{"formula": "Ba2TiRuO6", "sg": "P4/mmm, tetragonal", "case": "H at the O position (next to 1 Ru and 1 Ti), dopant: H, 16.7%", "xc": "DFT-HSE06", "net spin moment of the cell [μB]": 0.998, "largest spin moment on one atom [μB]": 0.789}
{"formula": "zinc manganese oxide", "sg": "I41/amd, tetragonal", "case": "neutral Li interstitial, 28-atom supercell", "xc": "PBE+U", "remark": "not the ground state", "net spin moment of the cell [μB]": 33, "largest spin moment on one atom [μB]": 4.139}
{"formula": "HfSi5N8", "sg": "Pm, monoclinic", "case": "Ga at the Si position (site 5 of 5), 1 of 15 replaced", "xc": "DFT-r2SCAN", "remark": "doubtful: the moment doesn't fit the electron count, so bands are partly filled on this k-mesh", "net spin moment of the cell [μB]": 0.758, "largest spin moment on one atom [μB]": 0.192}
{"formula": "BaSrZrTiO6", "sg": "P42/m, tetragonal", "case": "vanadium at the Zr position, 1 of 4 replaced", "xc": "DFT-r2SCAN", "net spin moment of the cell [μB]": 1, "largest spin moment on one atom [μB]": 0.748}
{"formula": "K2Mg2SbAs", "sg": "C2/c, monoclinic", "case": "Se at the As position, 1 of 4 replaced", "xc": "HSEsol", "remark": "doubtful", "net spin moment of the cell [μB]": 0.000, "largest spin moment on one atom [μB]": 0.000}
{"formula": "Zn2SSe", "sg": "P3m1", "case": "As substituting for Se, under +3% of biaxial strain in the (0001) plane, 16.7% As", "xc": "DFT-PBEsol", "remark": "doubtful", "net spin moment of the cell [μB]": 0.448, "largest spin moment on one atom [μB]": 0.091}
{"formula": "Al2PAs", "sg": "P3m1", "case": "neutral As vacancy, under +1.2% of biaxial strain in the (0001) plane, 36-atom cell", "xc": "DFT-r2SCAN", "remark": "doubtful", "net spin moment of the cell [μB]": 0.997}
{"formula": "spinel MgRh2O4", "case": "neutral Rh monovacancy, 28-atom supercell", "xc": "DFT-PBE", "remark": "doubtful", "net spin moment of the cell [μB]": 0.904}
{"formula": "YSc2InN4", "sg": "I4/mmm", "case": "neutral N vacancy (next to 1 In, 4 Sc and 1 Y), 32-atom cell", "xc": "DFT-r2SCAN", "remark": "doubtful", "net spin moment of the cell [μB]": 0.445, "largest spin moment on one atom [μB]": 0.077}
{"formula": "SrCu2O2", "sg": "I41/amd", "case": "N substituting for O, 25% N", "xc": "DFT-PBE", "net spin moment of the cell [μB]": 0.948, "largest spin moment on one atom [μB]": 0.241}
{"formula": "ScAlN2", "sg": "P3m1", "case": "Si substituting for N (next to 3 Al and 1 Sc), 1 in 18", "xc": "DFT-PBE", "net spin moment of the cell [μB]": 1, "largest spin moment on one atom [μB]": 0.500}
{"formula": "beta-H2CdO2", "case": "Ag at the Cd position, dopant: Ag, 25%", "xc": "DFT (LDA)", "net spin moment of the cell [μB]": 1, "largest spin moment on one atom [μB]": 0.420}